Computed values

TaN (tantalum nitride) in P-6m2 (WC-type, [0001] tension under a constant hydrostatic pressure of 4 GPa, other stress components relaxed, stress and strain relative to the hydrostatic state) was studied in r²SCAN, where its true stress at 1% tensile strain equals 8.13 GPa, its true stress at 2.5% tensile strain equals 19.7 GPa, its true stress at 5% tensile strain equals 37.3 GPa, its true stress at 7.5% tensile strain equals 53.1 GPa, its true stress at 10% tensile strain equals 67.2 GPa and its true stress at 12.5% tensile strain equals 79.6 GPa.
the reaction CoCl2(g) + CH3OH(g) → Co(s) + HCHO(g) + 2 HCl(g) was studied in ωB97M-V with measured sublimation enthalpies (remark: this method missed its lab check), where its ΔHr at 298 K equals 0.05 eV.
Within PBE0-D3(BJ)//ωB97X-D3(BJ), GaCl₂(OH₂) → GaCl(OH₂) + Cl (gas phase) (remark: not checked against measurements) is found to have a BDE at 0 K of 2.38 eV.
Pd at a substitutional site (PdSi) in diamond cubic silicon (charge -1, spin 1/2, about C1 symmetry, nucleus: Si with 4 Si at 2.35 to 2.36 Å, 5.97 Å from the atom with the most spin) was studied in DD-PBE0 on HSE06 geometries (remark: not the lowest state that a search found; the ground state is unsure), where its atomic spin population (Voronoi partitioning) equals 0.034 electrons.
an isolated neutral Rb–Te atom pair (lowest unrestricted SCF solution located) was studied in scalar-relativistic ωB97M-V (remark: unlike r2SCAN's), where its excess of α over β electrons at an interatomic distance of 0.5 Å equals 3.
Within r²SCAN+rVV10, wurtzite Al₀.₇₅Sc₀.₂₅N containing 16.7 at.% gallium relative to total cations ((0001) thin film under +3% biaxial strain, one quasirandom Al₂₈Sc₁₂Ga₈N₄₈ supercell, monodomain state) (remark: this method missed its lab check) is found to have a piezoelectric charge constant d33,f of a clamped film, perpendicular to the film plane of 14.89 pm/V.
Within LAK on r²SCAN geometries, an In atom (bonded to 6 O; 2.74 Å from the defect) at interstitial H (charge -1; as a hydroxyl; nearest metals In at 2.6 Å, Zn at 2.7 Å, In at 2.7 Å, In at 2.7 Å and In at 2.8 Å) in amorphous 2:1:2 indium-gallium-zinc oxide (remark: such values missed their lab check, which had only other elements; a learned potential made the glass; it may ionize in a larger cell; metals trap two of the electrons, and in HSE06 such forms are almost never as stable as charge +1; includes a lasting rearrangement of the glass) is found to have a QCC C_Q for In-115 of -190 MHz.
Within HSE, a Mo atom occupying a Ge lattice site (MoGe) in rhombohedral germanium telluride (remark: a further charge may be stable; this method missed its lab check) is found to have a highest stable charge state of 1 e and a minimum stable charge state of 0.00 e.